With transition-state theory on r2SCAN+rVV10, we obtain for the reaction Hf(NO3)4 → Hf(NO3)3* + NO3* at a full inhibitor layer of acetic acid (bound by AcOH + OH* → C2H3O2* + H2O; 6.7 per nm²) on a-HfO2 (6.7 OH/nm²) (1.19 nm² cell, gas at 10 Pa) (remark: not checked against measurements; a higher saddle may lie on the way; a surface atom is drawn up, over an unknown barrier; no saddle was found; one patch of a glass that a learned potential made; the products lie above the transition state; with estimated vibrations) a log10 of the forward rate per site in s⁻¹ at 250 °C, ignoring the reverse reaction of -8.7.